First-principles data

At the r2SCAN level, orthorhombic Rb2PtTeO5 in Cmcm shows a shear modulus μ of 32 GPa and an elastic modulus of 84 GPa.
According to r2SCAN, trigonal Li6UZr2N6 in P-31m has a shear modulus μ of 94 GPa and an elastic modulus of 229 GPa.
At the r²SCAN+rVV10 level, hexagonal GeN in P6_3/mmc shows a shear modulus μ of 66 GPa and an elastic modulus of 159 GPa.
According to r2SCAN, Zn15PdTe15 in Pmm2 has a shear modulus μ of 24 GPa and an elastic modulus of 62 GPa.
At the r2SCAN level, CsLaNb2O7 in Pmc21 shows a shear modulus μ of 40 GPa and an elastic modulus of 101 GPa.
According to r2SCAN, trigonal La4Cu3Si3HI in P3m1 has a shear modulus μ of 41 GPa and an elastic modulus of 103 GPa.
According to r2SCAN, rhombohedral Y3O4 in R-3m has a shear modulus μ of 63 GPa and an elastic modulus of 165 GPa.
According to r2SCAN, Sc3Mg2B4 in P-3m1 has a shear modulus μ of 76 GPa and an elastic modulus of 182 GPa.
At the r²SCAN+rVV10 level, monoclinic Zn3TeO4F4 in P2/m shows a shear modulus μ of 53 GPa and an elastic modulus of 141 GPa.
According to r2SCAN, rhombohedral Nb2InC in R-3m has a shear modulus μ of 79 GPa and an elastic modulus of 204 GPa.
At the r2SCAN level, tetragonal NaCo4Be2As2 in P4/mmm shows a shear modulus μ of 46 GPa and an elastic modulus of 103 GPa.
At the r²SCAN+U level, monoclinic CoMnO4 in C2/c shows a shear modulus μ of 72 GPa and an elastic modulus of 178 GPa.